First-principles data

Task: estimate the r2SCAN on HSE06 geometries result for Ta on Hf's site next to Y on Hf's site in HfZrO4 (Pc) (polar orthorhombic phase, Hf and Zr in alternate (001) planes, charge +1, spin 1/2, about C1 symmetry, nucleus: Ta with 7 O at 1.93 to 2.20 Å, part of the defect, 4.32 Å from the atom with the most spin) (remark: transition-metal guests' couplings missed their lab check; a lower, rearranged state exists; the isotropic part lacks core polarization; in a test radical the isotropic part was over 25% off the all-electron value).
Answer: anisotropic hf constant b(¹⁸¹Ta) (defined by A∥ = a + 2b) 0.43 MHz